Computed values

Formula, Symmetry, System, Theory, Remark, Result, experiment
TiNbCN, P-3m1, -, revTPSS, -, density of states within about 0.2 eV of the Fermi level 0.365 states/eV per atom, -
CuPt-type AgPt, -, -, DFT-r2SCAN, -, density of states within about 0.2 eV of the Fermi level 0.377 states/eV per atom; mean Fermi velocity 9.067 10⁵ m/s, -
silver tin selenide (Ag2SnSe3), Imm2, -, DFT-r2SCAN, -, density of states within about 0.2 eV of the Fermi level 0.060 states/eV per atom, -
Hf4Nb4ZnIn, Cmmm, -, DFT-r2SCAN, -, density of states within about 0.2 eV of the Fermi level 0.933 states/eV per atom, -
CuRh2Zn intermetallic, I-4m2, -, HISS, -, density of states within about 0.2 eV of the Fermi level 0.291 states/eV per atom; spin polarisation near the Fermi level 3.69 %; largest spin moment on one atom 0.837 μB, -
LaPt4Pd, P-6m2, -, DFT-HSE06, -, density of states within about 0.2 eV of the Fermi level 0.529 states/eV per atom, -
iron nickel boride (Fe3NiB2), Fmm2, -, DFT (LDA), -, density of states within about 0.2 eV of the Fermi level 0.916 states/eV per atom; spin polarisation near the Fermi level -21.12 %; largest spin moment on one atom 1.901 μB, -
Lu2RuNi3, R-3m, -3.6% biaxial strain in the (10-10) plane, WC, -, "density of states within about 0.2 eV of the Fermi level 0.886 states/eV per atom; energy relative to the unstrained cell 32.96 meV/atom; mean in-plane stress, positive in tension -10.78 GPa", -
Ni2Bi intermetallic, Fd-3m, -, DFT-PBEsol, -, density of states within about 0.2 eV of the Fermi level 0.828 states/eV per atom; spin polarisation near the Fermi level 10.10 %; shear modulus (Hill average) 25.92 GPa; Young's modulus (Hill average) 73.10 GPa; elastic constant C11 156.8 GPa; elastic constant C12 124.7 GPa, -
Rh5Mg intermetallic, Cmmm, -, DFT-PBEsol, -, density of states within about 0.2 eV of the Fermi level 1.224 states/eV per atom, -
Ba2TiMnSe6, P-3m1, "+2.25% biaxial strain in the (0001) plane, other dimensions held", DFT (LDA), not the ground state, density of states within about 0.2 eV of the Fermi level 0.327 states/eV per atom; spin polarisation near the Fermi level -3.94 %; largest spin moment on one atom 2.710 μB, -
D019 GaFe3, P6_3/mmc, [0001] axis strained uniaxially by -0.8%, DFT (LDA), -, "density of states within about 0.2 eV of the Fermi level 1.112 states/eV per atom; spin polarisation near the Fermi level 11.15 %; largest spin moment on one atom 1.734 μB; energy relative to the unstrained cell 0.744 meV/atom; uniaxial stress, positive in tension -2.585 GPa", "unstrained GaFe3 (Fm-3m): ordered moment = 2.18 μB (for Fe, 298 K, site D)"
Ni2B (dinickel boride), I4/mcm, at 3 GPa, DFT (LDA), -, density of states within about 0.2 eV of the Fermi level 0.600 states/eV per atom, -
InSbO2, P63/mmc, -, DFT-PBEsol, -, density of states within about 0.2 eV of the Fermi level 0.159 states/eV per atom, -
tungsten titanium molybdenum silicide (W2TiMoSi4), Pm, -, DFT-r2SCAN, -, density of states within about 0.2 eV of the Fermi level 0.469 states/eV per atom, -
L12 Pd3V, -, "biaxial ε_∥ = +2.4%, (111) plane", DFT-PBEsol, not the ground state, "density of states within about 0.2 eV of the Fermi level 1.187 states/eV per atom; mean Fermi velocity 2.137 10⁵ m/s; spin polarisation near the Fermi level 88.62 %; largest spin moment on one atom 1.365 μB; energy relative to the unstrained cell 19.57 meV/atom; mean in-plane stress, positive in tension 8.677 GPa", -
silver germanide (Ag3Ge), Pm-3m, -, LDA (VWN), -, density of states within about 0.2 eV of the Fermi level 0.334 states/eV per atom; mean Fermi velocity 9.985 10⁵ m/s, -
Mo2Ag2Cu intermetallic, I4mm, [001] axis strained uniaxially by +0.8%, DFT-PBEsol, -, "density of states within about 0.2 eV of the Fermi level 0.694 states/eV per atom; energy relative to the unstrained cell 0.346 meV/atom; uniaxial stress, positive in tension 0.963 GPa", -
NbWIr6 intermetallic, P-6m2, -, DFT-HSE06, -, density of states within about 0.2 eV of the Fermi level 0.359 states/eV per atom, -
Ta2WNbP4, P-6m2, -, rSCAN, -, density of states within about 0.2 eV of the Fermi level 0.305 states/eV per atom, -
TiNiSn (titanium nickel tin), P6_3/mmc, -, DFT (LDA), -, density of states within about 0.2 eV of the Fermi level 0.955 states/eV per atom, -
La2ZnIn3 intermetallic, Cm, -, BEEF-vdW, -, density of states within about 0.2 eV of the Fermi level 0.779 states/eV per atom, -
Ti3Co2Ag3 intermetallic, P-62m, -, r²SCAN+rVV10, -, density of states within about 0.2 eV of the Fermi level 0.531 states/eV per atom, -
PbSi2Ge3, Imm2, cell parameters taken from SnSi2Ge3, DFT-PBEsol, -, density of states within about 0.2 eV of the Fermi level 0.068 states/eV per atom, -